| crystal | space group | theory | remark | Debye characteristic temperature from elastic data [K] | measured |
|---|---|---|---|---|---|
| silver lead telluride (Ag₂PbTe₃) | No. 44 | LDA | - | 135.5 | - |
| scandium indium yttrium nitride (Sc₃InYN₅) | No. 44 | PBE0 | - | 711.9 | - |
| intermetallic Mo₂PtRh | No. 139 | PBEsol | - | 471.0 | - |
| Na2CdZn3AlGaO8 | P1 | r2SCAN | - | 402.1 | - |
| intermetallic Cs₂K₂ZnBi₂ | No. 166 | LDA | - | 113.2 | - |
| lithium silver iodide (Li₄AgI₅) | No. 160 | PBEsol | - | 118.1 | - |
| BaSb2O6 | C2/m | MACE-MPA-0+D3(BJ) (machine-learned potential) | - | 359.8 | - |
| Sr2AuSb | Amm2 | PBEsol | - | 186.9 | - |
| intermetallic V₁₀AgAu | No. 12 | r2SCAN | - | 396.9 | - |
| CaTi2N3 | Immm | HSE06 | - | 736.0 | - |
| W2SiP | P4mm | HSEsol | - | 540.4 | - |
| lead zinc sulfide (Pb₃ZnS₄) | No. 123 | HSE06 | - | 218.8 | - |
| As₂Te₂Se | No. 71 | PBEsol | - | 201.6 | - |
| Ga3AlN3P | R3m | PBEsol | - | 574.1 | - |
| Sr2Sn3O8 | C2/m | PBEsol | - | 378.7 | - |
| Rb4HgP2 | R-3m | PBEsol | - | 141.2 | - |
| Fr₄Br₃I | No. 65 | PBEsol | - | 88.52 | - |
| intermetallic MgNbRh₂ | No. 123 | r2SCAN | - | 297.3 | - |
| intermetallic BaPtGa | No. 187 | PBEsol | - | 133.8 | - |
| CsRbNa₂Cd₂O₄ | No. 8 | MACE-MPA-0 (machine-learned potential) | - | 191.0 | - |
| intermetallic CaCu₂Sn | No. 123 | HSE06 | - | 269.2 | - |
| intermetallic La₂Pd₃ | No. 71 | PBEsol | - | 164.2 | - |
| AlB₄N₅ | No. 44 | PET-OMat-S (machine-learned potential) | - | 1493 | - |
| silver aluminum gallium sulfide (Ag₂AlGaS₄) | No. 82 | PBEsol | - | 269.7 | - |
| intermetallic CaAg₂Ga | No. 166 | vdW-DF-cx | doubtful: it relaxed to a cell whose proportions differ from the given one's by over 8% | 193.0 | - |
| intermetallic Mn₃MoCo₄ | No. 139 | MACE-MPA-0 (machine-learned potential) | - | 437.5 | - |
| cesium gold chloride (Cs₃AuCl₂) | No. 139 | PBEsol | - | 111.4 | - |
| intermetallic MgY₂Ag | No. 123 | PBEsol | - | 262.1 | - |
| BaScSe₂F | No. 123 | PBEsol | - | 328.1 | - |
| cesium rubidium vanadium nitride (CsRbV₂N₄) | No. 216 | rev-vdW-DF2 | - | 393.2 | - |
| intermetallic LuCuCd | No. 194 | PBEsol | - | 204.9 | - |
| PbCl2-type SrF₂ | - | PBEsol | - | 316.8 | SrF2 (fluorite, Fm-3m): Debye temperature 374.7 K (298 K, from elastic constants, Hill average of single-crystal constants, ultrasonic pulse) |